Computed values

| Formula | Case | Method | Remark | Result |
|---|---|---|---|---|
| brookite TiO<sub>2</sub> with 2 B substituting for Ti and 1 O vacancy per 8 formula units | relaxed to zero stress, lowest-energy configuration sampled | LDA | the same calculation in r2SCAN+rVV10 missed its lab check; the rutile cell is probably only metastable; the brookite cell is partly reconstructed; these methods wrongly put other TiO2 phases below rutile; the brookite cell's phonons weren't tested | energy relative to rutile -125.2 meV per formula unit |
| pristine molybdenum (110) substrate | F atom (bonded to 3 Mo of the surface) of the adsorbed product of the step WF5* → WF4* + F* (earlier: WF6 dissociates at its bond to F), areal coverage of 0.89 per square nanometer | RPBE ΔSCF on r2SCAN+rVV10 geometries | not checked against measurements; the product may have lower forms | ΔBE(F 1s) vs. F bonded to W in WF<sub>6</sub>(g) (adsorbate-free surface work function Φ added) -4.09 eV |